Computed values

compound & system & functional & remark & result \\
\hline
O-doped 4H-SiC (P6₃mc, 3.0×10²¹ cm⁻³, 6.25% of C sites substituted) & periodic array of neutral dopants, site beside 4 Si (hexagonal), at the undoped r2SCAN lattice, lowest competing form, moved to the site beside 4 Si (quasi-cubic), site symmetry m & r2SCAN & not checked against measurements & energy relative to the preferred form with site symmetry m 0.21 eV; average first-shell distance around oxygen 2.143 Å; smallest first-neighbour distance around oxygen 1.717 Å; max. O NN distance 2.605 Å; off-centre displacement of oxygen 0.21 Å \\
2H-MoS2 (P63/mmc) with F on 6.25% of the S sites (2.3×10²¹ cm⁻³) & bulk layered crystal, periodic array of neutral dopants, at the undoped r2SCAN+rVV10 lattice, a competing form, site symmetry 3m & r2SCAN+rVV10 & not checked against measurements & energy relative to the preferred form with site symmetry m 0.12 eV; average first-shell distance around fluorine 2.265 Å; off-centre displacement of fluorine 0.23 Å; mag. moment/dopant 1 μB \\